## reaction Si3H8* + Cl* → SiH3SiH2SiH2* + HCl* on Ni-terminated δ-Ni2Si(100) (axes b < a < c) precovered with 5.7 Cl per nm², 1.05 nm² surface supercell
r²SCAN+rVV10//rev-vdW-DF2 results
remark: the same calculation in rev-vdW-DF2 missed its lab check on clean surfaces' barriers; an adsorbed state may be short-lived; it may split as it lands; the barrier may be too high, as the path starts above the reactants' lowest state; the layer rearranges into a higher form than its reference, and a lower one may exist; close to its periodic image, so may depend on the cell's size
activation barrier from the separately adsorbed reactants: 1.78 eV

## the gas-phase protolysis Mo(CH3O)2Cl2 + CH3OH → Mo(CH3O)3Cl + HCl
ωB97X-D3(BJ) results
Mo-O distance (new bond in the first product): 1.87 Å
Mo-O Mayer bond order (new bond in the first product): 0.94
Hirshfeld charge on the Mo in the first product: 0.81 e
H-Cl distance (new bond in the second product): 1.28 Å
H-Cl Mayer bond order (new bond in the second product): 0.99